Computed values

crystal	symmetry	system	theory	remark	result
gas-phase reaction Sc(C5Me5)3 → Sc(C5Me5)2 + C5Me5	-	-	a collision-limit estimate on ωB97M-V//PBE0-D3(BJ)	not checked against measurements	log10 of the upper limit to the high-pressure-limit rate constant (s⁻¹) at 200 °C 7.9; log10 of the upper limit to the high-pressure-limit rate constant (s⁻¹) at 300 °C 10.6; log10 of the upper limit to the high-pressure-limit rate constant (s⁻¹) at 400 °C 12.5
OH-terminated amorphous HfO$_2$ (6.7 OH nm⁻²)	-	reaction O-H* + HfCpCl3 → O-Hf(C5H5)Cl2* + HCl (HfCpCl3 = trichloro(cyclopentadienyl)hafnium) at a full inhibitor layer of (dimethylamino)trimethylsilane (bound by SiMe3(NMe2) + H* → SiC3H9* + C2H7N; 2.5 per nm²), 1.19 nm² supercell, gas pressure 10 Pa	transition-state theory on r2SCAN+rVV10	not checked against measurements; from a constrained structure, not a true saddle; one patch of a glass that a learned potential made; with estimated vibrations	common logarithm of the net per-site reaction rate in s⁻¹ at 150 °C, competition from other reactions ignored -11.9; common logarithm of the net per-site reaction rate in s⁻¹ at 250 °C, competition from other reactions ignored -10.2; common logarithm of the net per-site reaction rate in s⁻¹ at 350 °C, competition from other reactions ignored -9.0
Al–F bond cleavage (Al(N(CH$_3$)$_2$)2F* → Al(N(CH$_3$)$_2$)2* + F*) on the Al/Co termination of CoAl(110)	-	-	rev-vdW-DF2	this method puts whole depositions too far uphill	ΔE of reaction with adsorbates at infinite separation 0.89 eV
Pt substituting for one Si atom in the top layer of the Co/Si-terminated CoSi(100) surface	-	-	rev-vdW-DF2	-	signed vertical distance of Pt above the clean slab's top atoms 0.22 Å; off-centre displacement of the platinum atom 0.29 Å; minimum Pt–Co interatomic distance 2.46 Å; minimum Pt–Si interatomic distance 2.59 Å; Bader net atomic charge Q(Pt) -0.59 e; maximum displacement of the host atoms 0.15 Å
CH$_3$CH(CH$_3$)NC(CH$_3$)N* → CH$_3$C(CH$_3$)NC(CH$_3$)N* + H* on Cu(111)	-	-	rev-vdW-DF2	this method missed its lab check	activation barrier relative to the adsorbed reactant 0.98 eV
non-crystalline InGaZnO$_4$ formed by cooling at 270 kelvin per picosecond	-	Zn atom (neighbours O at 1.83, 1.86 and 2.00 Å; nearest metal Ga at 3.02 Å; 4.0 Å from the defect) at an O vacancy (charge +1; the missing O was bonded to 1 Ga and 2 Zn; nearest metals Ga at 1.6 Å, Zn at 2.0 Å, Zn at 2.4 Å, Ga at 2.7 Å and Ga at 2.7 Å)	LAK on r2SCAN geometries	not checked against measurements; a learned potential made the glass; the isotropic part lacks core polarization; this form is never the stable one in HSE06	contact hyperfine coupling to the Zn-67 nucleus 21.1 MHz; ⁶⁷Zn HFC tensor principal value of least magnitude 20.6 MHz; principal value of A(⁶⁷Zn) with the second-largest magnitude 20.9 MHz; largest-magnitude ⁶⁷Zn A-tensor principal component 21.8 MHz
cobalt at the coincidence-lattice interface of copper (111) with the titanium-terminated (111) face of TiN	-	interfacial solute density of one atom per 0.66 nm², 4:3 surface cells in coincidence at 30°, TiN side strained by -2.4% and -2.4%	PBEsol	the same calculation in r2SCAN missed its lab check; an idealized interface, with no sites tried inside the TiN; the conductor would break within itself first	ΔW$_{sep}$ per solute atom (Rice-Wang), solute on the TiN fracture surface, negative for embrittlement 0.54 eV
amorphous mixed oxide of indium, gallium and zinc in the atomic proportions 1:3:2	-	Zn atom (bonded to 4 O at 1.97 to 2.11 Å), quenched structure 4, no defects	r2SCAN with semicore states	such values missed their lab check; a learned potential made the glass; the sign means little, as η is near 1	QCC C_Q for Zn-67 15.9 MHz
reaction Ru(C6H6)(chd)* → Ru(cyclo[CCHCHCHCHCH])(chd)* + H* on Ru(0001) precovered with 10.1 H per nm²	-	1.59 nm² cell, chd: 1,3-cyclohexadiene	RPBE//rev-vdW-DF2	the search may have missed a lower arrangement of the layer	transition-state destabilization relative to the clean surface, both energies referenced to the gas (positive = less stable) 0.29 eV
a shorted capacitor of wurtzite GaN (0001) between W-ended WN(0001) electrodes	-	8 cation planes thick, NiAs-type WN strained to fit the film, single domain, planes counted from the interface that the polarization points away from	r2SCAN+rVV10	not checked against measurements; an interface reacted	average atoms-in-molecules (AIM) charge per cation in cation layer 7 1.29 e; average atoms-in-molecules (AIM) charge per cation in cation layer 8 0.59 e
Si dangling bond back-bonded to three Si atoms near the Al$_2$O$_3$/Si(001) interface	-	0.9 Å into the Si from interface 1, the upper (001) face of Si against Al2O3, total charge 0, reaction: Si• + NH3 → Si-NH2 + H	LC-ωPBE + transition-state theory with a kT/h prefactor	one path at one site in one model; the bonds that change differ from those named; the released atom ends up bonded, not free; not checked against measurements	log10 of the zero-point-energy-corrected forward reaction frequency in Hz (s⁻¹) at 125 °C -7.5; log10 of the zero-point-energy-corrected forward reaction frequency in Hz (s⁻¹) at 400 °C 1.1
LiF(100)	-	reaction Li(CH3CN)* + F* → Li vacancy + LiF(CH3CN)(g) at a top Li atom (originally bonded to 5 F), 1.18 nm² cell	HSE06-D3(BJ)//r2SCAN+rVV10	not checked against measurements	energy required for desorption of the etch product 3.76 eV
β-trisilicon tetranitride	-	$\mathrm{Au_{Si}}$, lowest formation energy configuration for each q	r2SCAN	not checked against measurements	ΔV$_{rel}$ (q = -2, E$_F$ = E$_V$) 14.8 Å³; charge-state -2 relaxation volume, Fermi level pinned to the conduction band edge 10.2 Å³
bare W(110) surface	-	reaction [C6H17NSi2]H* + Hf(NMe2)4 → [C6H17NSi2]Hf(NMe2)3* + HNMe2 (Hf(NMe2)4 = tetrakis(dimethylamido)hafnium) at a full inhibitor layer of hexamethyldisilazane (bound by SiMe3(NHSiMe3) → Si2C6H18N* + ½ H2; 2.0 per nm²), supercell area of 1.48 nm²	rev-vdW-DF2//r2SCAN+rVV10	not checked against measurements	apparent activation energy relative to the separated reactants 0.31 eV; ΔE‡ (from the adsorbed state) 0.87 eV; reaction energy with the products still adsorbed, referenced to the separated reactants -0.51 eV; E(separated products) − E(separated reactants) -0.43 eV
cubic diindium trioxide	-	$\mathrm{S_{O}}$, charge +1, spin 1/2, about C1 symmetry, nucleus: S with 4 In at 2.36 to 2.81 Å and 1 O at 2.38 Å, part of the defect and with the most spin	HSE06	this charge is never the stable one; the isotropic part lacks core polarization	³³S HFC tensor principal component (smallest in magnitude) 24.5 MHz; intermediate-magnitude principal value of the ³³S hyperfine tensor 24.9 MHz; largest-magnitude principal component of A(³³S) 157 MHz
amorphous mixed oxide of indium, gallium and zinc in the atomic proportions 1:3:6	-	Zn atom (bonded to 4 O at 1.90 to 2.08 Å), quenched structure 2, no defects	LAK on r2SCAN geometries	such values missed their lab check; a learned potential made the glass	QCC C_Q for Zn-67 20.8 MHz
Si(100)-(2×1), with one H on each dimer atom	-	reaction Si-H* + Ru(EtCp)(dmpd) → Si-Ru(EtCp)* + Hdmpd (Ru(EtCp)(dmpd) = (2,4-dimethylpentadienyl)(ethylcyclopentadienyl)ruthenium), 1.18 nm² cell	optB88-vdW//r2SCAN+rVV10	not checked against measurements	reaction energy with the products still adsorbed, referenced to the separated reactants -0.76 eV; E(separated products) − E(separated reactants) 0.96 eV; by-product desorption energy 1.72 eV
bare Cu(111) vs. a-Ta$_2$O$_5$ (4.7 OH/nm²)	-	initial uptake of HfCl4 after the inhibitor ethanol (100 Pa; a layer with a one-molecule gap in each cell wherever it stays), partial pressure of the precursor: 10 Pa	transition-state theory on rev-vdW-DF2//r2SCAN+rVV10 (no better than guessing on published processes)	this method missed its lab check on sticking probabilities; first steps on ideal surfaces, not a film's selectivity; one patch of a glass that a learned potential made; the limits are for a further step that takes 1 s or no time; the slab has a lower form; this approach missed its lab check on selectivity; uptake on Ta2O5 may be too low	minimum log10 ratio of the uptake rate on Cu(111) to that on Ta$_2$O$_5$ at 150 °C -8.8; minimum log10 ratio of the uptake rate on Cu(111) to that on Ta$_2$O$_5$ at 250 °C -10.2; minimum log10 ratio of the uptake rate on Cu(111) to that on Ta$_2$O$_5$ at 350 °C -11.1; upper bound of log_10(r_Cu(111)/r_Ta$_2$O$_5$), r = uptake rate, at 150 °C 0.0; upper bound of log_10(r_Cu(111)/r_Ta$_2$O$_5$), r = uptake rate, at 250 °C 0.0; upper bound of log_10(r_Cu(111)/r_Ta$_2$O$_5$), r = uptake rate, at 350 °C -0.1
atomic N adsorbed on TiN(111), with a full layer of O in the places of the next N, and H on one O in three	-	coverage 1.08 per nm²	r2SCAN+rVV10	not checked against measurements; an idealized termination; a bond of the surface opens	ΔE$_{ads}$ (negative means binding) -5.29 eV; adsorption energy referenced to half a gas-phase N$_2$ molecule -0.49 eV
gaseous TaHCl	-	name: chlorohydridotantalum	binary-encounter-Bethe (BEB) theory on Hartree-Fock orbitals with an ωB97M-V threshold	not checked against measurements; Hartree-Fock's electronic state may differ from DFT's; a ground state's spin is unsure	total electron ionization cross section at 50 eV 9.01 Å²; total electron ionization cross section at 70 eV 9.13 Å²; total electron ionization cross section at 100 eV 8.60 Å²; total electron ionization cross section at 200 eV 6.56 Å²; total electron ionization cross section at 500 eV 3.75 Å²; total electron ionization cross section at 1000 eV 2.25 Å²
α-Al2O3	R-3c	Cl on O's site next to a vacancy of O, in its lowest form at each charge	HSE06	the supercell may bias an open shell's anisotropy; not checked against measurements	slope of the defect formation energy versus biaxial strain in the (001) plane (tensile positive) for charge state 0 -346 meV/%; rate of change of the formation energy with uniaxial-stress tensile strain along [100], q = 0, lowest value over orientations -147 meV/%; rate of change of the formation energy with uniaxial-stress tensile strain along [100], q = 0, highest value over orientations -81 meV/%
methylated amorphous SiO$_2$ as a model for SiOCH, with 2.8 Si–CH$_3$ nm⁻² and 1.4 OH nm⁻²	-	reaction O-H* + Ru(tmm)(CO)3 → O-Ru(CO)3(tmm·H)* (Ru(tmm)(CO)3 = tricarbonyl(trimethylenemethane)ruthenium) at a full inhibitor layer of butyl(dimethylamino)dimethylsilane (bound by SiMe2(nBu)(NMe2) + H* → SiC6H15* + C2H7N; 0.7 per nm²), supercell area of 1.45 nm²	r2SCAN+rVV10	an unconfirmed saddle; one patch of a glass that a learned potential made; the slab may have a lower form	length of the reacting H–C bond in the transition-state structure 1.93 Å; length of the reacting Ru–O bond in the transition-state structure 2.75 Å; length of the reacting O–H bond in the transition-state structure 0.98 Å; length of the reacting Ru–C bond in the transition-state structure 3.12 Å
reaction IrO* → Ir* + O* on Ir(111) precovered with 7.8 O per nm²	-	A = 1.03 nm²	rev-vdW-DF2	-	length of the breaking Ir-O bond in the transition state 2.56 Å; magnitude of the TS imaginary frequency with the slab atoms held fixed 189 cm⁻¹; Q$_{ads}$^TS (Bader, net) -0.61 e; zero-point energy correction to the forward activation energy -0.02 eV
C2 Lu1 Ni1	Amm2, no. 38	relaxed using the r2SCAN functional, a the shortest axis and c the longest	LAK + Boltzmann transport with a constant mean free path	the same calculation in r2SCAN missed its lab check; the lattice has imaginary phonons at 295 K in one or more functionals; so anisotropic that a polycrystal's value can lie far from the mean	apparent carrier density 1/(e·abs(⟨R$_H$⟩)) at 295 K 0.708 ×10²² cm⁻³; Hall mobility μ$_H$ at 295 K per nanometer of mean free path 4.15 cm² V⁻¹ s⁻¹